DFT results

am-InGaZnO4, O atom (bonded to 2 In and 1 Ga; 3.40 Å from the defect) at an O vacancy holding one H (charge +1; as H on metal; the missing O was bonded to 1 In and 2 Ga; nearest metals Ga at 1.9 Å, Ga at 2.1 Å, In at 2.3 Å, Zn at 2.8 Å and Zn at 3.1 Å)
functional: r²SCAN
remark: not checked against measurements; a learned potential made the glass; includes a lasting rearrangement of the glass; without the cell's charged background, about 0.2 eV higher per unit of positive charge; with the core hole its sign may differ
O 1s binding energy shift in the initial-state approximation, relative to the O mean in the pristine film: -0.21 eV
initial-state contribution to the O 1s binding energy shift, referenced to the same atom with no defect present: 0.38 eV

amorphous indium gallium zinc oxide with an atomic ratio of In:Ga:Zn = 1:3:2, O atom (bonded to 2 Ga and 1 Zn; 2.80 Å from the defect) at an O vacancy (charge +2; the missing O was bonded to 3 Ga; nearest metals Ga at 2.3 Å, Ga at 2.6 Å, Ga at 2.8 Å, Ga at 2.8 Å and Zn at 2.9 Å)
functional: r²SCAN
remark: not checked against measurements; a learned potential made the glass; without the cell's charged background, about 0.2 eV higher per unit of positive charge; with the core hole its sign may differ
O 1s binding energy shift in the initial-state approximation, relative to the O mean in the pristine film: -0.17 eV
initial-state contribution to the O 1s binding energy shift, referenced to the same atom with no defect present: 0.09 eV

amorphous In-Zn oxide (In:Zn = 1:1), O atom (bonded to 4 Zn; 3.74 Å from the defect) at an O vacancy holding two H (charge +2; as one H on metal and a hydroxyl; the missing O was bonded to 3 In and 1 Zn; nearest metals Zn at 1.9 Å, In at 2.2 Å, In at 2.2 Å, In at 2.7 Å and Zn at 3.3 Å)
functional: r²SCAN
remark: not checked against measurements; a learned potential made the glass; the structure isn't a minimum in HSE06; without the cell's charged background, about 0.2 eV higher per unit of positive charge; with the core hole its sign may differ
O 1s binding energy shift in the initial-state approximation, relative to the O mean in the pristine film: 0.32 eV
initial-state contribution to the O 1s binding energy shift, referenced to the same atom with no defect present: 0.00 eV

amorphous In-Ga oxide (In:Ga = 2:1), O atom (bonded to 1 In and 2 Ga; 2.83 Å from the defect) at interstitial H (charge +1; as a hydroxyl; nearest metals In at 2.6 Å, In at 2.6 Å, In at 2.9 Å, In at 3.2 Å and Ga at 3.4 Å)
functional: r²SCAN
remark: not checked against measurements; a learned potential made the glass; without the cell's charged background, about 0.2 eV higher per unit of positive charge; with the core hole its sign may differ
O 1s binding energy shift in the initial-state approximation, relative to the O mean in the pristine film: 0.12 eV
initial-state contribution to the O 1s binding energy shift, referenced to the same atom with no defect present: 0.05 eV